KMn15S15Cl (#160) was studied in HSE06, where its largest atomic magnetic moment equals 4.45 μ_B, its magnetization equals 0.10 T and its magnetic energy difference ΔE = E_other − E_FM (lowest-energy other order) equals -62.3 meV per magnetic atom.
Within r2SCAN+rVV10, MoGa6Al7Sb6As7O (#1) (remark: the magnetic order is undecided) is found to have a largest atomic magnetic moment of 2.45 μ_B, a magnetization of 0.07 T and a magnetic energy difference ΔE = E_other − E_FM (lowest-energy other order) of -0.6 meV per magnetic atom.
Within r2SCAN+U, Ba11BiCu6W6O36 (#1) is found to have a largest atomic magnetic moment of 0.74 μ_B, a magnetization of 0.01 T and a magnetic energy difference ΔE = E_other − E_FM (lowest-energy other order) of -5 meV per magnetic atom.
Within r²SCAN, MoSn15Ge16Si31As (P1) (remark: the magnetic order is undecided) is found to have a largest atomic magnetic moment of 1.82 μ_B, a magnetization of 0.02 T and a magnetic energy difference ΔE = E_other − E_FM (lowest-energy other order) of 1 meV per magnetic atom.
Within HSE06, ordered MnTe0.0625S0.9375 (#217) is found to have a largest atomic magnetic moment of 4.30 μ_B, a magnetization of 0.00 T and a magnetic energy difference ΔE = E_other − E_FM (lowest-energy other order) of -125 meV per magnetic atom.
NaRh3GeO8 (R-3m) was studied in r²SCAN, where its largest atomic magnetic moment equals 0.24 μ_B, its magnetization equals 0.00 T and its magnetic energy difference ΔE = E_other − E_FM (lowest-energy other order) equals -15 meV per magnetic atom.
MgMnAl4Te8 (P-4) was studied in r²SCAN (remark: the magnetic order is undecided), where its largest atomic magnetic moment equals 4.43 μ_B, its magnetization equals 0.13 T and its magnetic energy difference ΔE = E_other − E_FM (lowest-energy other order) equals -3 meV per magnetic atom.
Within r²SCAN, KMnSe2 (I-4m2) is found to have a largest atomic magnetic moment of 3.93 μ_B, a magnetization of 0.44 T, an unsigned degree of spin polarisation at E_F of 100 % and a magnetic energy difference ΔE = E_other − E_FM (lowest-energy other order) of 34 meV per magnetic atom.
FePd5Pt4Cu2 (#123) was studied in r²SCAN, where its largest atomic magnetic moment equals 3.55 μ_B, its magnetization equals 0.00 T, its unsigned degree of spin polarisation at E_F equals 0.00 % and its magnetic energy difference ΔE = E_other − E_FM (lowest-energy other order) equals -15 meV per magnetic atom.
Ni6SiTe2 (#107) was studied in r2SCAN+rVV10 (remark: the magnetic order is undecided), where its largest atomic magnetic moment equals 0.12 μ_B, its magnetization equals 0.03 T, its unsigned degree of spin polarisation at E_F equals 5 % and its magnetic energy difference ΔE = E_other − E_FM (lowest-energy other order) equals 1 meV per magnetic atom.
Within r2SCAN+U, Ni7Al2O10 (#51) is found to have a largest atomic magnetic moment of 1.66 μ_B, a magnetization of 0.00 T and a magnetic energy difference ΔE = E_other − E_FM (lowest-energy other order) of -103 meV per magnetic atom.
Within r²SCAN, W9FeAl (#160) is found to have a largest atomic magnetic moment of 2.63 μ_B, a magnetization of 0.00 T, an unsigned degree of spin polarisation at E_F of 0.00 % and a magnetic energy difference ΔE = E_other − E_FM (lowest-energy other order) of -198 meV per magnetic atom.
Ag3V(SO4)3 (#2) was studied in r²SCAN (remark: the magnetic order is undecided), where its largest atomic magnetic moment equals 1.56 μ_B, its magnetization equals 0.10 T and its magnetic energy difference ΔE = E_other − E_FM (lowest-energy other order) equals 0.0 meV per magnetic atom.
GeWO4 (#65) was studied in r2SCAN+U, where its largest atomic magnetic moment equals 0.85 μ_B, its magnetization equals 0.00 T and its magnetic energy difference ΔE = E_other − E_FM (lowest-energy other order) equals -282 meV per magnetic atom.
Within r²SCAN, Mn3Fe7B10 (#56) is found to have a largest atomic magnetic moment of 2.31 μ_B, a magnetization of 1.38 T, an unsigned degree of spin polarisation at E_F of 26 % and a magnetic energy difference ΔE = E_other − E_FM (lowest-energy other order) of 16 meV per magnetic atom.
K3BaW4O12 (#229) was studied in r²SCAN (remark: the magnetic order is undecided), where its largest atomic magnetic moment equals 0.05 μ_B, its magnetization equals 0.02 T, its unsigned degree of spin polarisation at E_F equals 1 % and its magnetic energy difference ΔE = E_other − E_FM (lowest-energy other order) equals -1.1 meV per magnetic atom.
Pb4BiFeTi4O15 (#35) was studied in r2SCAN+U, where its largest atomic magnetic moment equals 3.77 μ_B, its magnetization equals 0.00 T and its magnetic energy difference ΔE = E_other − E_FM (lowest-energy other order) equals -19 meV per magnetic atom.
MnFeSnSb2(PO4)6 (#146) was studied in r2SCAN+U (remark: the magnetic order is undecided), where its largest atomic magnetic moment equals 4.30 μ_B and its magnetic energy difference ΔE = E_other − E_FM (lowest-energy other order) equals 0.0 meV per magnetic atom.
Within r²SCAN, Co4AlN5 (#82) is found to have a largest atomic magnetic moment of 1.46 μ_B, a magnetization of 0.00 T, an unsigned degree of spin polarisation at E_F of 0.00 % and a magnetic energy difference ΔE = E_other − E_FM (lowest-energy other order) of -64 meV per magnetic atom.
MnTa2O6 (P42/mnm) was studied in PBE0, where its largest atomic magnetic moment equals 4.22 μ_B, its magnetization equals 0.00 T and its magnetic energy difference ΔE = E_other − E_FM (lowest-energy other order) equals -4 meV per magnetic atom.
CoBi3 (#14) was studied in r²SCAN, where its largest atomic magnetic moment equals 0.71 μ_B, its magnetization equals 0.00 T, its unsigned degree of spin polarisation at E_F equals 0.00 % and its magnetic energy difference ΔE = E_other − E_FM (lowest-energy other order) equals -13 meV per magnetic atom.
Within r²SCAN, MnAl (#141) is found to have a largest atomic magnetic moment of 3.17 μ_B, a magnetization of 1.26 T, an unsigned degree of spin polarisation at E_F of 36 % and a magnetic energy difference ΔE = E_other − E_FM (lowest-energy other order) of 42 meV per magnetic atom. Measurements on MnAl (phase not stated) find a saturation magnetisation of 0.704 T. Measurements on MnAl (τ, P4/mmm) find an ordered moment of 1.94 μB (for Mn).
CaCuSe4O10 (#2) was studied in r2SCAN+U+rVV10, where its largest atomic magnetic moment equals 0.69 μ_B, its magnetization equals 0.00 T and its magnetic energy difference ΔE = E_other − E_FM (lowest-energy other order) equals -2 meV per magnetic atom.
Y5Co4Ga3 (Pm) was studied in r²SCAN, where its largest atomic magnetic moment equals 1.47 μ_B, its magnetization equals 0.01 T and its unsigned degree of spin polarisation at E_F equals 14 %.